First-principles data

Q: What does PET-OMat-S (machine-learned potential) give for Al$_6$AgCuNi$_4$ (#12)?
A: The VRH shear modulus G is 56.10 GPa, the polycrystalline Young's modulus (Hill) is 148.6 GPa, the maximum zone-centre vibrational frequency of the computational cell is 368.3 1/cm, the energy of mixing ΔE$_{mix}$ (reference states: Ni$_2$CuAl$_3$ and Ni$_2$AgAl$_3$, both in space group Cmmm) is 7.864 meV atom⁻¹, the Poisson's ratio (Hill) is 0.325 and the polycrystalline longitudinal sound velocity is 5.956 km s⁻¹.

Q: What does PET-MAD-S 1.6 (machine-learned potential) give for Ti5ZnAl4 (P4/mmm)?
A: The VRH shear modulus G is 65.22 GPa, the polycrystalline Young's modulus (Hill) is 163.8 GPa, the elastic modulus C$_{11}$ is 194.6 GPa, the elastic modulus C$_{12}$ is 45.86 GPa, the elastic modulus C$_{13}$ is 92.37 GPa and the elastic modulus C$_{33}$ is 156.8 GPa.

Q: What does PET-MAD-S 1.6 (machine-learned potential) give for HfV5 (P-3m1)?
A: The VRH shear modulus G is 17.85 GPa, the polycrystalline Young's modulus (Hill) is 51.15 GPa, the elastic modulus C$_{11}$ is 153.2 GPa, the elastic modulus C$_{12}$ is 135.2 GPa, the elastic modulus C$_{13}$ is 96.29 GPa and the elastic modulus C$_{33}$ is 183.2 GPa.

Task: estimate the HSE12 result for Rb$_3$Cs$_3$Cl$_2$Br$_4$ (#5).
Answer: VRH shear modulus G 6.31 GPa, polycrystalline Young's modulus (Hill) 16.16 GPa, maximum zone-centre vibrational frequency of the computational cell 111.4 1/cm, energy of mixing ΔE$_{mix}$ (reference states: Cs$_3$ClBr$_2$ and Rb$_3$ClBr$_2$, both in space group Immm) 4.638 meV atom⁻¹, Poisson's ratio (Hill) 0.281 and polycrystalline longitudinal sound velocity 2.502 km s⁻¹

Task: estimate the MACE-MPA-0 (machine-learned potential) result for CrNbC2 (Pmm2).
Answer: VRH shear modulus G 128.0 GPa, polycrystalline Young's modulus (Hill) 339.5 GPa, Poisson's ratio (Hill) 0.326, polycrystalline longitudinal sound velocity 8.430 km s⁻¹, transverse sound velocity v$_t$ of the polycrystalline aggregate 4.282 km s⁻¹ and Debye temperature from elastic constants 662.2 K

Task: estimate the PET-OMAD-S (machine-learned potential) result for ScGe$_2$TaO$_6$ (#38).
Answer: VRH shear modulus G 34.75 GPa, polycrystalline Young's modulus (Hill) 93.92 GPa, Poisson's ratio (Hill) 0.351, polycrystalline longitudinal sound velocity 5.080 km s⁻¹, transverse sound velocity v$_t$ of the polycrystalline aggregate 2.431 km s⁻¹ and Debye temperature from elastic constants 344.5 K

Task: estimate the EAM (force field) result for Cu$_2$WTa (#6).
Answer: VRH shear modulus G 57.89 GPa, polycrystalline Young's modulus (Hill) 150.5 GPa, Poisson's ratio (Hill) 0.300, polycrystalline longitudinal sound velocity 3.827 km s⁻¹, transverse sound velocity v$_t$ of the polycrystalline aggregate 2.047 km s⁻¹ and Debye temperature from elastic constants 277.4 K

Task: estimate the PET-OMat-S (machine-learned potential) result for C$_2$Ge$_7$Si$_3$ (#156).
Answer: VRH shear modulus G 49.35 GPa, polycrystalline Young's modulus (Hill) 122.4 GPa, elastic modulus C$_{11}$ 133.4 GPa, elastic modulus C$_{12}$ 46.51 GPa, elastic modulus C$_{13}$ 37.83 GPa and elastic modulus C$_{33}$ 205.6 GPa